{"compound": "N on O's site near the interface of amorphous HfO2 on amorphous InGaZn4O7", "system": "0.2 Å into the amorphous InGaZn4O7 from interface 2, at a site bonded to 2 Hf + 1 Zn, Fermi level at the VBM of amorphous InGaZn4O7, against N2 molecules and O2 molecules", "method": "r2SCAN meta-GGA", "remark": "one site in one model; not checked against measurements", "formation energy of the defect with charge q = +2 [eV]": 2.48, "formation energy of the defect with charge q = +1 [eV]": 3.69, "formation energy of the defect with charge q = 0 [eV]": 5.13, "formation energy of the defect with charge q = -1 [eV]": 6.93}
{"compound": "Hf(CH3) adsorbed on Hf/N-terminated HfN(100)", "method": "rev-vdW-DF2", "remark": "this method missed its lab check", "formation energy referenced to solid Hf and gas-phase CH4 and H2 [eV]": 1.59}
{"compound": "CH2CHCH2 on Si-precovered (13.4 nm⁻²) Ni-terminated δ-Ni2Si(100), b<a<c", "system": "surface cell area 1.05 nm²", "method": "r2SCAN+rVV10//rev-vdW-DF2", "remark": "the same calculation in rev-vdW-DF2 missed its lab check on clean surfaces", "E_f (vs. CH4(g), H2(g)) [eV]": 1.69, "weakening of adsorption relative to the clean surface (positive if weaker) [eV]": -0.48}
{"compound": "NH2 adsorbed on Ir(211) precovered with 1.6 hfac per nm²", "system": "1.82 nm² cell, hfac: hexafluoroacetylacetonate", "method": "r2SCAN+rVV10//rev-vdW-DF2", "remark": "the same calculation in rev-vdW-DF2 missed its lab check on clean surfaces", "E_f (vs. NH3(g), H2(g)) [eV]": -1.48}
{"compound": "NH2 adsorbed on Mo(321) precovered with 1.2 PhEt per nm²", "system": "1.67 nm² cell, PhEt: ethylbenzene", "method": "RPBE//rev-vdW-DF2", "remark": "the same calculation in rev-vdW-DF2 missed its lab check on clean surfaces", "E_f (vs. NH3(g), H2(g)) [eV]": -1.28}
{"compound": "amorphous indium gallium zinc oxide (In:Ga:Zn = 5:1:3 in atomic ratio) with interstitial chlorine", "system": "site where the -1 charge state is a chloride anion, Cl coordinated to three In atoms at 2.75, 2.77 and 2.81 Å, E_F at the conduction band edge, with respect to 1/2 Cl2", "method": "DD-PBE0", "remark": "a learned potential made the glass; not checked against measurements; one site in one model; includes a lasting rearrangement of the glass", "formation energy at charge -1 [eV]": -1.72}
{"compound": "CCCCC adsorbed on Al/Cu-terminated θ-CuAl2(101)", "method": "RPBE//rev-vdW-DF2", "remark": "the same calculation in rev-vdW-DF2 missed its lab check; the surface itself rearranges", "E_f (vs. CH4(g), H2(g)) [eV]": 10.94}
{"compound": "H on IrSi(011) (b < a < c), Si-terminated and precovered with 8.9 I adatoms/nm²", "system": "surface cell area 1.57 nm²", "method": "rev-vdW-DF2", "remark": "this method missed its lab check on clean surfaces", "reaction energy of formation from gaseous H2 [eV]": -0.46, "weakening of adsorption relative to the clean surface (positive if weaker) [eV]": -0.10}
{"compound": "cyclo[CH2CH2CHCHCH]* on ZrSi2(021), Si termination, indexed with c < a < b", "method": "optB88-vdW//rev-vdW-DF2", "remark": "the same calculation in rev-vdW-DF2 missed its lab check", "E_f (vs. CH4(g), H2(g)) [eV]": 4.07}
{"compound": "near-interface Ga vacancy, Al2SiO5 on (0001) GaN", "system": "1.5 Å into the GaN from interface 2, the N face, (000-1), of GaN against Al2SiO5, at a site bonded to 4 N, Fermi level at the VBM of GaN, against α-Ga", "method": "HSE06 hybrid DFT", "remark": "one site in one model; the defect moves or rebonds away from this site; includes a wider rearrangement of the stack; not converged with the cell's size; a hybrid's energy for a metal is a doubtful reference; not checked against measurements", "formation energy of the defect with charge q = +4 [eV]": 1.08, "formation energy of the defect with charge q = +3 [eV]": 1.63}
{"compound": "SiHI2 on amidinate-precovered (1.3 iPr-amd nm⁻²) Si-terminated CoSi2(111)", "system": "1.49 nm² cell, iPr-amd: N,N'-diisopropylacetamidinate", "method": "optB88-vdW//rev-vdW-DF2", "remark": "the same calculation in rev-vdW-DF2 missed its lab check on clean surfaces", "formation energy referenced to gas-phase HI, SiH4 and H2 [eV]": -2.57}
{"compound": "CO-precovered Ru(0001) (9.8 CO per nm²) with adsorbed NH2NH", "system": "surface cell area 1.02 nm²", "method": "r2SCAN+rVV10//rev-vdW-DF2", "remark": "the same calculation in rev-vdW-DF2 missed its lab check on clean surfaces", "E_f (vs. NH3(g), H2(g)) [eV]": -0.35, "weakening of adsorption relative to the clean surface (positive if weaker) [eV]": -0.40}